Calculated properties

PBE+D3(BJ) run on trigonal Te (P3₁21, No. 152), biaxially strained by +1.5% in the (112̄0) plane, cell otherwise fixed finished: energy relative to the unstrained cell = 4.538 meV/atom, mean in-plane stress, positive in tension = 1.437 GPa
GGA-PBE run on berlinite AlPO4 (P3121), +2% biaxial strain in the (0001) plane finished: energy relative to the unstrained cell = 1.843 meV/atom, mean in-plane stress, positive in tension = 1.236 GPa
Stillinger-Weber (force field) run on ordered Cd₀.₅Hg₀.₅Te (P4̄m2, No. 115), uniaxial strain ε = +2% along [100] finished: energy relative to the unstrained cell = 1.953 meV/atom, uniaxial stress, positive in tension = 0.925 GPa
GFN1-xTB (tight binding) run on In₆P₃As₂Sb (P3m1, No. 156), under biaxial strain of -1% in the (0001) plane finished: energy relative to the unstrained cell = 1.630 meV/atom, mean in-plane stress, positive in tension = -0.956 GPa